[MS1] Mg4Ag2Cu in R-3m, calcium replacing magnesium (CaMg) (11-fold site), substituted fraction x = 1/16: density of states within about 0.4 eV of the Fermi level = 0.335 states/eV per atom
[GGA-PBEsol] YSc2Pd4Zn in R-3m, La substituting for Y, 1 in 4: density of states within about 0.4 eV of the Fermi level = 0.621 states/eV per atom